According to r2SCAN+SOC, Hf3MoC4 (P-1) has a DOS within ~0.4 eV of E$_{F}$ of 0.312 states/eV per atom. According to HSEsol, the (110) surface plane of Co$_{3}$Fe$_{5}$NiPt (P4mm) (slab thickness = 3.8 Å) has a calculated bandgap energy of 0.00 eV. According to HSE06, the (110) surface plane of Ru$_{2}$Ti$_{3}$W (P4/mmm) (slab thickness = 4.3 Å) has a calculated bandgap energy of 0.00 eV. At the r²SCAN level, lanthanum on the barium site (LaBa) in BaCuGe$_{3}$ (I4mm) (sublattice concentration 1/5) shows a DOS within ~0.4 eV of E$_{F}$ of 0.258 states/eV per atom. At the MGGAC level, SbSc$_{3}$Te$_{2}$ (C2/c) shows a DOS within ~0.4 eV of E$_{F}$ of 0.607 states/eV per atom. At the PBEsol level, the (100) surface plane of As$_{2}$F$_{2}$OSr$_{2}$Ti$_{2}$ (I4/mmm) (slab thickness = 6.0 Å) shows a DOS within ~0.2 eV of E$_{F}$ of 0.667 states/eV per atom. At the HISS level, HfNi$_{8}$ (I4/mmm) shows a net magnetic moment μ of 0.47 μ_B/atom. According to r2SCAN+rVV10, boron on the oxygen site (BO) (site 1 of 3) in γ-O$_{5}$Ti$_{3}$ (sublattice concentration 1/20) has a DOS within ~0.4 eV of E$_{F}$ of 0.503 states/eV per atom. At the r²SCAN level, Si$_{6}$Ti$_{3}$V$_{2}$Zr (Pm) shows a length of lattice vector a of 4.212 Å, a b lattice parameter of 3.850 Å and a unit-cell parameter c of 10.66 Å. At the r²SCAN level, strontium on the europium site (SrEu) in EuI$_{4}$La (C2/c) (sublattice concentration 1/4) shows a spin polarisation in the vicinity of the Fermi level of 22.58 %, a total spin magnetic moment of the cell of 21.63 Bohr magnetons and a highest spin moment of any atom of 6.996 Bohr magnetons. According to HSE06, Mo substituting for Zn in wurtzite ZnSe (P63mc) (1 in 18) (remark: doubtful: it includes the strain energy of another functional's geometry) has an energy of substitution of 3.71 eV. According to r²SCAN, the (110) surface of Heusler ScPd2Sn (Fm-3m) (6.9 Å film) has a work function Φ of 3.99 eV. At the OFR2 level, a neutral bromine-on-gold antisite (BrAu) in AuBr$_{4}$K$_{2}$ (P4/mmm) (calculated in a cell of 28 atoms) shows a DOS within ~0.4 eV of E$_{F}$ of 0.328 states/eV per atom. At the HSE06 level, aluminum at a substitutional site (AlFe) in fcc Fe (Fm-3m) (sublattice concentration 1/27) (remark: doubtful: it includes the strain energy of another functional's geometry) shows an energy of substitution of -0.45 eV. At the r²SCAN level, a neutral tantalum-on-ruthenium antisite (TaRu) (site 3 of 3) in NbRu$_{3}$Ta$_{5}$W$_{3}$ (Pm) (24 atoms per supercell, pure elements as reference) shows a ΔE$_{f}$ of 1.02 eV. At the r²SCAN level, arsenic on the sulfur site (AsS) (next to 1 Mn and 2 Ni) in a sheet of MnNiS$_{4}$ (sublattice concentration 1/24) (remark: doubtful) shows a work function Φ of 5.90 eV. At the r2SCAN+rVV10 level, the (10-10) surface plane of Ag$_{2}$S$_{6}$SeV$_{3}$ (P-62m) (slab thickness = 4.7 Å) shows a surface energy per unit area of 1.23 J/m^2. According to PBEsol+DMFT, CoNb2Se6 (C2/m) has a maximum dynamically screened moment of a d shell in the paramagnetic state of 0.851 Bohr magnetons, a maximum equal-time d-shell moment of 1.684 Bohr magnetons and a m*/m$_{band}$ of 2.325. According to r2SCAN+SOC, Ge$_{2}$ScY$_{2}$ (P4/mbm) has a calculated bandgap energy of 0.00 eV. According to r²SCAN, Cd$_{2}$O$_{4}$Sn (C2/m) has an E$_{f}$ of -1.46 eV atom⁻¹. According to r²SCAN, the (010) surface plane of Ta$_{11}$W (Cmmm) (slab thickness = 20.8 Å) has a ⟨d$_{NN}$⟩ of 2.797 Å, a slab thickness between the outermost nuclei of 18.52 Å and a minimum atomic pair distance r$_{min}$ of 2.727 Å. At the MACE-MPA-0 (machine-learned potential) level, CuNaPRb (P2$_{1}$/m) shows an E$_{f}$ of -0.32 eV atom⁻¹. According to HLE16, the (110) surface of RbSnCl2I (P-1) (18.4 Å film) has a VBM depth below vacuum of 7.53 eV. According to r2SCAN+D3(BJ), GaIn$_{2}$Se$_{3}$ (C2/m) has a length of lattice vector a of 11.23 Å, a b lattice parameter of 3.970 Å and a unit-cell parameter c of 14.90 Å.